First-principles data

At the PET-OMAD-S (machine-learned potential) level, CuBS₂ [I4̄2d, tetragonal] ((100) biaxial strain, ε = +2.25%) shows an E_strain of 7.476 meV/atom and an average in-plane normal stress (+ tensile, − compressive) of 3.845 GPa.

According to rev-vdW-DF2, Rb2KTlI4 [P2/m] (+2.4% uniaxial strain along [100]) has an E_strain of 0.795 meV/atom and an axial stress under uniaxial loading (tensile positive) of 0.232 GPa.

According to r²SCAN, L21 AlFe₂Ta ((110) biaxial strain, ε = +0.8%) has an E_strain of 2.425 meV/atom and an average in-plane normal stress (+ tensile, − compressive) of 3.926 GPa.

According to vdW-DF-cx, PoGa₂S₄ [I4/m, tetragonal] (+3.6% equibiaxial strain in (001), other strain components zero) has an E_strain of 7.571 meV/atom and an average in-plane normal stress (+ tensile, − compressive) of 1.463 GPa.

At the LDA level, Ga₄TeSeS₂ [Cm, monoclinic] ((100) biaxial strain, ε = -1%) shows an E_strain of 1.889 meV/atom and an average in-plane normal stress (+ tensile, − compressive) of -1.210 GPa.

According to r²SCAN, Li₂RbCsI₄ [Imm2, orthorhombic] ((100) biaxial strain, ε = -1%) has an E_strain of 0.613 meV/atom and an average in-plane normal stress (+ tensile, − compressive) of -0.237 GPa.

According to r2SCAN+D3(BJ)-ATM, alpha-cristobalite germania [P4₁2₁2, tetragonal] (ε_[100] = +2.25%, uniaxial) has an E_strain of 1.028 meV/atom and an axial stress under uniaxial loading (tensile positive) of 1.011 GPa.

According to r²SCAN, Zn₄CdS₂Te₃ [R3m, rhombohedral] ((101̄0) biaxial strain, ε = +1.6%) has an E_strain of 4.024 meV/atom and an average in-plane normal stress (+ tensile, − compressive) of 1.526 GPa.

According to PBEsol, Pb₅MgSSe₅ [P2/m, monoclinic] ((001) biaxial strain, ε = +1.5%) has an E_strain of 2.727 meV/atom and an average in-plane normal stress (+ tensile, − compressive) of 1.079 GPa.

At the PET-MAD-S 1.6 (machine-learned potential) level, ZnBaBO₃F [P6̄, hexagonal] (+3% equibiaxial strain in (112̄0), other strain components zero) shows an E_strain of 13.74 meV/atom and an average in-plane normal stress (+ tensile, − compressive) of 4.998 GPa.

According to HISS, Al₆PdCa [P4/mmm, tetragonal] ((001) biaxial strain, ε = -1.6%) (remark: doubtful) has an E_strain of 4.264 meV/atom.

At the r2SCAN+D3(BJ) level, Mg8SeSTe6 [Pm] (+2% uniaxial strain along [010], other dimensions held) shows an E_strain of 2.368 meV/atom and an axial stress under uniaxial loading (tensile positive) of 1.222 GPa.

At the r2SCAN+D3(BJ) level, Cs2SeI4 [I4/mmm] (-2.4% biaxial strain in the (001) plane) shows an E_strain of 3.058 meV/atom and an average in-plane normal stress (+ tensile, − compressive) of -0.429 GPa.

At the BEEF-vdW level, cubic boron arsenide [F4̄3m, cubic] (+1.8% [110]/[001] shear strain) shows an E_strain of 2.038 meV/atom and a σ_shear of 2.582 GPa.

According to PET-OMAD-S (machine-learned potential), In5GaS8 [I-4] (+2% uniaxial strain along [110], other dimensions held) has an E_strain of 2.298 meV/atom and an axial stress under uniaxial loading (tensile positive) of 1.601 GPa.

At the TM level, ordered Ge₀.₅Si₀.₅C [P4̄m2, tetragonal] ((001) biaxial strain, ε = -1.2%) shows an E_strain of 4.459 meV/atom and an average in-plane normal stress (+ tensile, − compressive) of -5.231 GPa.